Simulation summary

In2GaTe3 (space group P-3m1), neutral In vacancy, 24-atom cell | PBE (remark: doubtful) | mean density of states in a window of roughly ±0.4 eV centred on E$_F$: 0.397 states/eV per atom
TaSi$_4$C$_5$ (space group No. 156), P at the C position (PC) (site 3 of 5), on 1 of 20 sublattice sites | PBEsol | mean density of states in a window of roughly ±0.4 eV centred on E$_F$: 0.170 states/eV per atom
TiMo$_3$N$_4$ (space group No. 164), S at the N position (SN) (next to 3 Mo and 3 Ti), x_S = 6.25% | PBE | mean density of states in a window of roughly ±0.4 eV centred on E$_F$: 0.397 states/eV per atom
TiNbB$_4$ (space group No. 191), S at the B position (SB), on 1 of 16 sublattice sites | PBEsol | mean density of states in a window of roughly ±0.4 eV centred on E$_F$: 0.351 states/eV per atom
Hf$_2$CN (space group No. 123), neutral N antisite on the C site (NC), 32-atom supercell | PBEsol | mean density of states in a window of roughly ±0.4 eV centred on E$_F$: 0.231 states/eV per atom
TaW$_2$Mo$_2$N$_5$ (space group No. 156), neutral vacancy on the W sublattice (VW) (site 1 of 2), 40-atom supercell | AM05 | mean density of states in a window of roughly ±0.4 eV centred on E$_F$: 0.399 states/eV per atom
W (space group Im-3m), neutral W vacancy, 32-atom cell | PBE | mean density of states in a window of roughly ±0.4 eV centred on E$_F$: 0.465 states/eV per atom
Fe4RhCo3 (space group P4/mmm), neutral Co vacancy (site 3 of 3), 32-atom cell | PBEsol | mean density of states in a window of roughly ±0.4 eV centred on E$_F$: 0.784 states/eV per atom | spin polarization near the Fermi level: -50.83 % | net spin magnetization integrated over the cell: 67.95 μB | max. atomic spin moment m$_s$: 2.864 μB
Au$_2$PTe$_3$I$_2$ (space group No. 6), Se at the Te position (SeTe) (site 3 of 3), -1% biaxial strain in the (001) plane (indexed on the ordered cell), 16.7% Se doping | PBE (remark: doubtful) | mean density of states in a window of roughly ±0.4 eV centred on E$_F$: 0.363 states/eV per atom
NbMnC (space group Pnc2) | r²SCAN | mean density of states in a window of roughly ±0.4 eV centred on E$_F$: 0.483 states/eV per atom | spin polarization near the Fermi level: 6.73 % | max. atomic spin moment m$_s$: 2.444 μB
Sn4TeS5Se2, sheet | PBEsol (remark: doubtful) | mean density of states in a window of roughly ±0.4 eV centred on E$_F$: 0.118 states/eV per atom
NbMo$_3$S$_8$ (space group No. 44), N at the S position (NS) (site 4 of 4), x_N = 12.5% | r²SCAN (remark: doubtful: the average over energy may be far from the value at the Fermi level itself, and can even change the other way) | mean density of states in a window of roughly ±0.4 eV centred on E$_F$: 0.208 states/eV per atom